Computed values

formula	case	theory	remark	result
non-crystalline In–Ga–Zn oxide with [In]:[Ga]:[Zn] = 1:3:2	Ga atom (bonded to 4 O; 3.27 Å from the defect) at an O vacancy (charge +2; the missing O was bonded to 1 In, 1 Ga and 2 Zn; nearest metals In at 2.4 Å, Zn at 2.5 Å, Zn at 2.8 Å, Ga at 3.0 Å and Ga at 3.3 Å)	r2SCAN meta-GGA	not checked against measurements; a learned potential made the glass; without the cell's charged background, about 0.2 eV higher per unit of positive charge; with the core hole its sign may differ	Ga 1s binding energy shift without final-state effects, relative to the Ga average in the defect-free film 0.12 eV; initial-state Ga 1s core-level shift (CLS) from the same atom's binding energy in the pristine structure 0.16 eV
the reaction OCHC(O)O* → OC(O)CO* + H* on Cu(111)	-	r2SCAN+rVV10//rev-vdW-DF2	the same calculation in rev-vdW-DF2 missed its lab check	E_TS − E_IS, with the adsorbed reactant as initial state 1.04 eV
atomic I overlayer on the Al-Sc co-terminated (111) face of Al3Sc	supercell area of 1.16 nm²	optB88-vdW//rev-vdW-DF2	not checked against measurements	average formation energy per adsorbed species at 0.9 per square nanometre, relative to I2 in the gas phase -1.96 eV; average formation energy per adsorbed species at 1.7 per square nanometre, relative to I2 in the gas phase -1.96 eV; average formation energy per adsorbed species at 2.6 per square nanometre, relative to I2 in the gas phase -1.94 eV; average formation energy per adsorbed species at 3.4 per square nanometre, relative to I2 in the gas phase -1.92 eV; average formation energy per adsorbed species at 4.3 per square nanometre, relative to I2 in the gas phase -1.86 eV; average formation energy per adsorbed species at 5.2 per square nanometre, relative to I2 in the gas phase -1.81 eV
the gas-phase reaction ScPh3 → ScPh2 + Ph	-	PBE0-D3(BJ)	-	initial-state Sc-C bond length for the ligand that is lost 2.191 Å; Wiberg-Mayer bond order to the leaving group (total) 0.72; relaxed stretching force constant of the bond being broken 161 N/m; total Bader charge of the departing ligand in the reactant complex -0.65 e; bond snapping energy (electronic, unrelaxed fragments) 366 kJ/mol